Calculated properties

When B3As2Sb (space group Imm2) ((010)-plane biaxial strain: +2.4%) is calculated with r2SCAN, the longest distance from B to its first shell of neighbours is 2.288 Å and the strain normal to the (010) plane is -0.586 %. We ran Stillinger-Weber (force field) on Hg3CdSeTe3 (space group Pmm2) and found that its volume is 32 Å³/atom. When indium antimony telluride (space group P-3m1) is calculated with PET-OMat-S (machine-learned potential), the volume is 30 Å³/atom. We ran r2SCAN on CsRbTeF6 (space group P3) ((0001)-plane biaxial strain: +0.5%) and found that its energy relative to the unstrained cell is 0.125 meV/atom and its mean in-plane stress, positive in tension is 0.215 GPa. When ordered Si0.5Ge0.125Sn0.375 (space group R3m) ((0001)-plane biaxial strain: -2%) is calculated with r2SCAN, the volume is 25 Å³/atom. When NbZr5C6 (space group P-3m1) is calculated with PBEsol (remark: without LO-TO splitting), the highest zone-center phonon is 676 cm-1. We ran r2SCAN+SOC on Ta2P3 (space group P-6m2) and found that its formation energy is -0.7 eV/atom. We ran r2SCAN on ordered Sn0.375Si0.125Ge0.5 (space group Pmm2) (external pressure of 6 GPa) and found that its lattice constant a is 4.088 Å, its lattice constant b is 4.124 Å, its lattice constant c is 11.71 Å, its density is 5.673 g/cm³, its mean distance to the nearest neighbour is 2.485 Å and its shortest distance from Si to its first shell of neighbours is 2.408 Å. When BiCu2Sn4 (space group R-3m) is calculated with rMGGAC (remark: doubtful), the density of states within about 0.2 eV of the Fermi level is 0.432 states/eV per atom. When unstrained GaN (hexagonal, P63mc) is measured, the band gap is 3.4 eV. When gallium(III) nitride (+2.4% strain applied along the [11-20] axis) is calculated with DD-r2SCANH, the computed band gap is 3.4 eV. When KSnAs (space group P3m1) is calculated with HSE06, the electron effective mass is 0.10 m_e. We ran HSE06 on Ag4Zn2InGa (space group Cmmm) and found that its computed band gap is 0.0 eV.